Ga_W in a-W50Si20N30, mean over sites
functional: r2SCAN
remark: not checked against measurements; a learned potential made the glass; some hops differ from the host atom's; only 2 sites gave a value; sites were chosen for an easy hop of the host's atom
impurity–vacancy binding energy with a neighboring V_W (positive values mean attraction): 0.47 eV
ΔEa vs W self-diffusion, vacancy hop (barrier difference − binding): -1.72 eV

amorphous In-Zn oxide (In:Zn = 2:1), O atom (bonded to 3 In and 1 Zn at 1.94 to 2.33 Å), defect-free, quenched sample 3
functional: r2SCAN
remark: such values missed their lab check; a learned potential made the glass; the sign means little, as η is near 1
¹⁷O quadrupolar coupling constant C_Q: 2.11 MHz
electric-field-gradient (EFG) asymmetry η: 0.97

the reactant complex of the gas-phase ligand exchange Ti(CH3)2Cp2 + Zn(C2H5)2 → Ti(C2H5)(CH3)Cp2 + Zn(C2H5)(CH3), singlet
functional: ωB97X-D3(BJ)
Zn–C separation for the bond created by the reaction: 3.11 Å
Mayer bond order (MBO) of the Zn–C bond created during the reaction: 0.06

the intermediate in the aqueous cleavage of the Si-F bond of Si(OH)3-F by acid hydrolysis with H3O⁺, 1 further explicit water, etchant at 1 mol/L, associative path; at this point: adduct
functional: ωB97M-V/SMD//B3LYP-D4
Wiberg bond order (WBO) of the silicon–fluorine bond to the leaving group: 0.55
intrinsic atomic orbital partial charge on the central silicon atom: 1.97 e
leaving F atom charge (IAO): -0.62 e

HfC (Fm-3m), Zr migration by the vacancy mechanism, on Hf's site, paired with a vacancy of Hf
functional: r2SCAN
zirconium Bader net charge in the minimum-energy state: 1.87 e
magnetic moment of the zirconium atom in the minimum-energy configuration: 0 μB
ΔV_rel (ground state): 3.0 Å3
shortest Zr–C interatomic distance in the most stable configuration: 2.20 Å

non-crystalline In–Ga–Zn oxide with [In]:[Ga]:[Zn] = 1:2:1, Ga atom (with a share of the trapped electrons; neighbours O at 1.84, 1.89 and 1.91 Å; nearest metal In at 2.85 Å; 1.7 Å from the defect) at an O vacancy (charge 0; the missing O was bonded to 1 In, 1 Ga and 1 Zn; nearest metals Ga at 1.7 Å, In at 1.8 Å, Zn at 1.9 Å, Ga at 3.7 Å and In at 4.0 Å)
functional: r²SCAN ΔSCF
remark: not checked against measurements; a learned potential made the glass
Ga 2p core-level binding energy shift relative to the Ga average in the defect-free film: -0.12 eV

nitrogen substituting for oxygen near the interface of amorphous HfO2 on amorphous InGa3Zn2O8, 0.6 Å into the amorphous InGa3Zn2O8 from interface 1, at a site bonded to 1 Ga + 1 Hf + 1 Zn
functional: HSE06
remark: one site in one model; the glass itself may hold the carrier; includes a wider rearrangement of the stack; not converged with the cell's size; an unsure charge correction; this method missed its lab check
Fermi level above the amorphous InGa3Zn2O8 VBM at which charge states +5 and +3 have equal formation energy: 2.35 eV
E_CBM(a-InGa3Zn2O8) − ε(+5/+3): 0.51 eV
Fermi level above the amorphous HfO2 VBM at which charge states +5 and +3 have equal formation energy: 1.80 eV
E_CBM(a-HfO2) − ε(+5/+3): 3.75 eV

interstitial F in amorphous In-Ga-Zn oxide (In:Ga:Zn = 2:1:2), at a site where it rests at charge -1 as a fluoride ion, with F bonded to Zn at 1.94 Å, Zn at 2.15 Å, In at 2.36 Å, Fermi level at the conduction band minimum, against ½F2
functional: r2SCAN
remark: a learned potential made the glass; not checked against measurements; one site in one model; includes a lasting rearrangement of the glass
defect formation energy, q = -1: -3.11 eV

B on Ta's site in amorphous Ta40W35Si25, mean over sites
functional: PBEsol on r²SCAN geometries
remark: not checked against measurements; a learned potential made the glass; only 1 site gave a value; sites were chosen for an easy hop of the host's atom
migration barrier into a neighboring Ta vacancy: 0.72 eV

amorphous oxide of Ga and Zn in the atomic ratio 1:1, O atom (neighbours Ga at 1.82 Å (which has 4 O), Zn at 1.91 Å (4 O), Zn at 2.04 Å (4 O)), defect-free, quenched sample 7, 1 eV broadening, energy scale calibrated to ZnO's measured peak
functional: LAK with a full core hole on r²SCAN geometries
remark: not checked against measurements; a learned potential made the glass
O K-edge absorption intensity at the top of peak 1 of 3 (as a cross section): 0.90 Mb
oxygen K-edge photoabsorption cross section at peak 2 of 3: 1.09 Mb
O K-edge absorption cross section at the 3rd of 3 peaks: 0.41 Mb

HfSi2 (Cmcm, orthorhombic), unsupported 1.09-nm-thick nanosheet with (001) faces, made, 6 atomic layers
functional: PBEsol on rescaled r²SCAN geometries
remark: not checked against measurements
energy per atom relative to the bulk crystal at 0 K: 0.312 eV per atom
(E − E_bulk)/A at 0 K (A the nominal surface area): 1.70 J/m^2

3C-SiC (F-43m), Pt on Si's site, net spin 1 μB at charge +1 and 2 μB at charge 0
functional: HISS
remark: the spin is unsure
offset ΔQ of the potential energy curve minima for charge states +1 and 0: 0.76 amu^½ Å
max. atomic displacement, +1/0: 0.06 Å

amorphous oxide of In and Ga in the atomic ratio 2:1, In atom (bonded to 5 O and 1 H; to 6 O without the defect; 2.17 Å from the defect) at an O vacancy holding one H (charge +1; as H on metal; the missing O was bonded to 2 In and 1 Ga; nearest metals Ga at 1.9 Å, In at 2.1 Å, In at 2.2 Å, In at 3.4 Å and In at 3.6 Å)
functional: HSE06 on r²SCAN geometries
remark: such values missed their lab check, which had only other elements; a learned potential made the glass
C_Q(¹¹⁵In): -340 MHz

β-Si3N4, pair made of Si-site Mg and Si-site Ge, charge -1, spin 1/2, about Cs symmetry, nucleus: Si with 4 N at 1.72 to 1.73 Å, 1.73 Å from the atom with the most spin
functional: r²SCAN on HSE06 geometries
integrated spin magnetization in the atom's Voronoi volume: 0.002 electrons

a (111) superlattice of rock-salt MgO and ZnO, 2 and 1 cation planes in turn, stress-free, space group P-3m1, pseudocubic axes a ≤ b ≤ c
functional: r²SCAN+rVV10
remark: this method missed its lab check
soft TO mode frequency for E ∥ a: 159 cm-1
soft-mode frequency along the b axis: 159 cm-1
frequency of the soft mode polarized along c: 159 cm-1
a-axis soft-mode contribution normalized to the a-axis ionic dielectric constant: 0.14
relative contribution of the soft mode to the lattice dielectric constant along b: 0.14
c-axis soft-mode contribution normalized to the c-axis ionic dielectric constant: 0.14

Ti2AlC (P63/mmc, hexagonal), vacancy-assisted K migration, on Al's site, paired with a vacancy of Al
functional: RPBE on r²SCAN geometries
remark: not checked against measurements; a structure wasn't relaxed in its final electronic state; activation energies built on it missed their lab check
barrier to migration parallel to the (001) plane: 0.74 eV
energy of the highest solute–vacancy exchange transition state above the lowest-energy solute–vacancy pair: 0.22 eV

cyclo[CH2CHCHCHCHCHCHCH]* + O* → cyclo[CCHCH2CHCHCHCHCH]* + OH* on Rh(100)
functional: rev-vdW-DF2
remark: not checked against measurements
energy of reaction with all species adsorbed separately: 0.20 eV

Ge(100)-(2×1) surface with all dimers doubly occupied by Cl (one per dimer atom), one impact of a neutral 25 eV Ar atom, incident along the normal, aimed at a point 0.1 Å from the highest atom, which is Cl, on a line that passes 0.10 Å from Cl 2.0 Å above the top and 0.69 Å from Ge at the top, slab at 0 K, at the moment of the greatest force on the projectile
functional: r2SCAN
remark: not checked against measurements; one trajectory, not a mean
potential energy U, with U = 0 for the slab at rest and the projectile infinitely far away: 14.15 eV

lone cesium atom on a free-standing one-layer 1T-HfSe2 membrane with two Se vacancies, one in each face and as near each other as possible
functional: rev-vdW-DF2 on r²SCAN+rVV10 geometries
remark: the same calculation in r2SCAN+rVV10 missed its lab check; the empty opening is metastable
adsorption energy at the most stable site, relative to the isolated atom (positive = bound): 2.48 eV
energy at the penetration transition state, referenced to the free atom: 0.30 eV
most favorable site energy, adatom on the perfect sheet as reference: 0.22 eV
transition-state energy of through-layer migration, adatom on the pristine layer as reference: 2.99 eV

Ag in place of one Ti atom 2.2 Å below the Ti(0001) surface
functional: rev-vdW-DF2
remark: this method missed its lab check on pure metals; magnetic, but relaxed without spin
E_sub (Ag replacing Ti, solid Ag and Ti as references): 0.47 eV
energy change on moving the impurity to this site from an equivalent site 4.5 Å below the surface: 0.36 eV

baddeleyite (ZrO2), pair made of an O vacancy and Zr-site Al, charge 0, spin 1/2, on the O site with 3 Zr at a mean 2.09 Å, about C1 symmetry
functional: DD-PBE0 on HSE06 geometries
total spin-up minus spin-down population of the Al atoms: 0.05 electrons
total spin-up minus spin-down population of the O atoms: 0.32 electrons
total spin-up minus spin-down population of the Zr atoms: 0.64 electrons

c-BN, interstitial Al atom, charge +1
functional: HSE06
remark: from a small supercell, whose images affect the defect strongly
separation between the aluminum atom and each of its 3 nearest nitrogen atoms: 1.75 Å
Al–N bond-stretching stiffness for each of the 3 N atoms closest to Al: 22.5 eV/Å²
d(Al–N) for the 4th nearest N atom: 1.77 Å
Al–N stretching force constant for the 4th nearest N atom: 19.8 eV/Å²

gas-phase oxidative addition CuCp + HI → CuHCpI
functional: PW6B95-D3(BJ)//ωB97X-D3(BJ)
remark: the same calculation in ωB97M-V missed its lab check on transition metals' reaction enthalpies; a species has a lower, rearranged form; a species is a high-lying triplet, not what would really form
ΔrH(298 K): 42.4 kJ/mol

Pd-doped Σ7 (321)[-111] symmetric tilt grain boundary in fcc Cu, one solute atom per 0.96 nm²
functional: r2SCAN
remark: this method missed its lab check
solute binding energy at the most stable site relative to a substitutional site in bulk Cu, negative if bound: -0.31 eV

amorphous In-Ga-Zn oxide (In:Ga:Zn = 1:3:6), In atom (bonded to 5 O; to 6 O without the defect; 2.67 Å from the defect) at an O vacancy (charge +2; the missing O was bonded to 3 In and 1 Zn; nearest metals Zn at 2.4 Å, In at 2.4 Å, In at 2.5 Å, In at 2.7 Å and In at 2.9 Å)
functional: HSE06 on r²SCAN geometries
remark: such values missed their lab check, which had only other elements; a learned potential made the glass; includes a lasting rearrangement of the glass
C_Q(¹¹⁵In): 267 MHz

InP (space group F-43m) doped with 3.1×10²⁰ cm⁻³ Sb occupying 1.56% of the P sublattice, periodic array of neutral dopants, at the undoped r2SCAN+rVV10 lattice, no spin-orbit coupling
functional: TASK on r²SCAN geometries
remark: not checked against measurements
root-mean-square matrix element for electron scattering by dopants, multiplied by the cell volume, at wavevector transfer 0.93 Å⁻¹ and 0.88 eV from the band edge: 52 eV Å³

HfZrO4 (Pc, monoclinic), pair made of an O vacancy and Hf-site Sc, on the O site with 2 Hf + 2 Zr neighbours at a mean 2.19 Å, net spin 1 μB at charge -2 and 0 μB at charge -3, in a metastable form at charge -3
functional: DD-r²SCAN
remark: the pair isn't bound at some charges; the host itself traps this carrier about as well
(2-/3-) thermodynamic transition level above the valence band edge: 5.99 eV
(2-/3-) thermodynamic transition level below the conduction band edge: 0.35 eV

2 ML of pseudomorphic Mo on Ru(0001)
functional: r²SCAN+rVV10
remark: the added element's arrangement is assumed
workfunction: 5.18 eV

selenium substituting for sulfur in a free-standing black-phosphorus-like puckered GeS monolayer
functional: dielectric-dependent range-separated hybrid r²SCAN
remark: depends on the cell's size; the defect holds the carrier little better than the perfect sheet does; such values missed their lab check
(+/0) thermodynamic transition level above the valence band edge: 0.02 eV
(+/0) thermodynamic transition level below the conduction band edge: 3.44 eV
(+1/0) charge transition level relative to the vacuum level: -6.12 eV

zircon-type HfSiO4, pair made of an interstitial H atom and Si on the Hf site, charge +2, spin 1/2, about C1 symmetry, nucleus: Si with 4 O at 1.58 to 1.67 Å, 1.67 Å from the atom with the most spin
functional: r²SCAN on HSE06 geometries
integrated spin magnetization in the atom's Voronoi volume: -0.014 electrons

gas-phase oxidative addition IrCp + CH3OH → IrH(CH3O)Cp
functional: CCSD(T)//ωB97X-D3(BJ)
remark: the same calculation in ωB97M-V missed its lab check on activation energies; strong spin-orbit coupling is left out; its basis overbinds saddles with such heavy atoms, so the barrier is probably too low
activation enthalpy at 298 K relative to the separated reactants on the singlet surface: -88.9 kJ/mol

MoP (P-6m2, hexagonal), V_Mo–O complex
functional: RPBE on rescaled r²SCAN geometries
remark: not checked against measurements
common logarithm of the vacancy content per matrix atom that puts half of the O in O–vacancy complexes at 100 °C: -14.8
common logarithm of the vacancy content per matrix atom that puts half of the O in O–vacancy complexes at 400 °C: -8.7
common logarithm of the vacancy content per matrix atom that puts half of the O in O–vacancy complexes at 800 °C: -5.8